HSE06 predicts that the (110) surface of Mg2La3In (P4/mmm) (13.8 Å film) has a computed E_gap of 0.0 eV.
HSE06 predicts that the (10-10) surface of Hf6GaP2 (P-62m) (12.3 Å film) has an E_vac − EF of 3.7 eV.